Calculated properties

tetragonal Ta2PbBaS6 (P4/mmm, #123)
functional: DFT (PBEsol)
ΔH_f: -1.06 eV per atom

tetragonal dicobalt phosphide (I4/mmm, #139)
functional: HSE06 hybrid DFT
ΔH_f: -0.25 eV per atom
experimental value: Co2P (Pnma): formation enthalpy = -196 kJ/mol (298 K)

orthorhombic HgAg2GeSe2Te2 (Ama2, #40)
functional: DFT (PBEsol)
remark: doubtful: it relaxed to a cell whose proportions differ from the given one's by over 8%
ΔH_f: -0.04 eV per atom

TaNi4 (R-3m)
functional: PET-OMat-S (machine-learned potential)
ΔH_f: 0.14 eV per atom

tetragonal Fe5Ta4Sc (P4/mmm, #123)
functional: HSE06 hybrid DFT
remark: doubtful: it includes the strain energy of another functional's geometry
ΔH_f: 0.16 eV per atom

tetragonal Al2Pd5Yb (I4/mmm, #139)
functional: HSE06 hybrid DFT
remark: doubtful: it includes the strain energy of another functional's geometry
ΔH_f: -0.97 eV per atom

trigonal copper(II) hexafluorozirconate (P-31c, #163)
functional: r2SCAN meta-GGA
ΔH_f: -3.15 eV per atom

tetragonal Al6NiIrAg4 (P4mm, #99)
functional: HSE06 hybrid DFT
remark: doubtful: it includes the strain energy of another functional's geometry
ΔH_f: -0.31 eV per atom

orthorhombic Ca2CdSbBi (Cmc2_1, #36)
functional: MACE-MPA-0 (machine-learned potential)
ΔH_f: -0.73 eV per atom

orthorhombic SnKScS4 (Imma, #74)
functional: PET-OMat-S (machine-learned potential)
ΔH_f: -1.03 eV per atom

tetragonal AlFe4 (I4/m, #87)
functional: WC
remark: doubtful: it includes the strain energy of another functional's geometry
ΔH_f: -0.10 eV per atom

tetragonal Cu4Zr3Sc (I4/mmm, #139), I4/mmm order with 42% unlike pairs
functional: GAM
remark: doubtful: it includes the strain energy of another functional's geometry
ΔH_f: -0.02 eV per atom